Simulation summary

Crystal; Symmetry; System; Method; Remark; ΔE_sub [eV]
MgScInS4; Imma; substitutional selenium impurity at the sulfur site (next to 1 In, 2 Mg and 1 Sc), 1 out of 16; DFT-r2SCAN; -; 0.43
ZrTaC2; R-3m; Hf substituting for Zr, 1 in 8; r²SCAN+SOC; doubtful: it includes the strain energy of another functional's geometry; -0.15